Computed values

GGA-PBEsol run on Fe4Pt2Pd2Ni (space group C2/m), (100) surface, 21.5 Å film finished: density of states within about 0.2 eV of the Fermi energy = 0.854 states/eV per atom, spin polarization P close to the Fermi level = -57.79 %, largest local spin magnetic moment μ_spin = 3.061 μ_B
r²SCAN run on ZrNbSb (100) surface (space group Pnma), t_film = 14.7 Å finished: density of states within about 0.2 eV of the Fermi energy = 0.643 states/eV per atom
HSE run on CoNi2Al2 (space group R-3m) finished: density of states within about 0.2 eV of the Fermi energy = 0.268 states/eV per atom, spin polarization P close to the Fermi level = 20.07 %, largest local spin magnetic moment μ_spin = 1.716 μ_B
GGA-PBEsol run on MgScCu2 (110) surface (space group Fm-3m), t_film = 4.5 Å finished: density of states within about 0.2 eV of the Fermi energy = 1.034 states/eV per atom
SG4 run on Zr2V3Ru (10-10) surface (space group P63/mmc), t_film = 4.5 Å finished: density of states within about 0.2 eV of the Fermi energy = 1.570 states/eV per atom
r²SCAN run on MgMnAu2 (110) surface (space group Fm-3m), t_film = 4.5 Å finished: density of states within about 0.2 eV of the Fermi energy = 0.491 states/eV per atom, spin polarization P close to the Fermi level = -23.73 %
SG4 run on AgCu3 (space group P4/nmm) finished: density of states within about 0.2 eV of the Fermi energy = 0.298 states/eV per atom
r²SCAN run on Ru2CoNi3 (11-20) surface (space group P3m1), t_film = 6.5 Å finished: density of states within about 0.2 eV of the Fermi energy = 1.033 states/eV per atom, spin polarization P close to the Fermi level = -39.80 %, largest local spin magnetic moment μ_spin = 2.085 μ_B